Computed values

CoPd3Si4 (space group Pm) by GGA-PBEsol -> average volume per atom 14 Å3/atom